| formula | space group | case | functional | remark | result |
|---|---|---|---|---|---|
| In3PAs2 | Imm2 | (100) surface, 6.4 Å film | r²SCAN | - | E_vac − E_CBM 4.4 eV |
| Z-phase TaCrN | P4/nmm | - | MACE-MPA-0 (machine-learned potential) | - | K0 268 GPa |
| Ta2W3Mo2 | C2/m | neutral Ta-on-W antisite (14-fold site), 28-atom cell, from the pure elements | r2SCAN+SOC | - | E_f -0.2 eV |
| HfSn4SSe9 | - | P substituting for Se (site 2 of 9) in a sheet, 1 in 18 | r²SCAN | doubtful | work function Φ 6.1 eV |